V₃As₂O₉ (P4bm) | r²SCAN+U | formation enthalpy -2.05 eV per atom
Cu₁₆Zn₈ThGe₇S₃₂ (P4̄2m) | B3LYP | formation enthalpy -0.66 eV per atom
Ti₇Al₁₃ (Pmmm) | r2SCAN | net magnetic moment μ 0.02 Bohr magnetons per atom
W₅Ni₂Rh₃Ir₆ (Pm) | r2SCAN | calculated density 18.41 g/cm3 | energy relative to competing phases 15 meV per atom | cohesion energy 7.05 eV per atom | DOS(E_F) 0.61 per eV per atom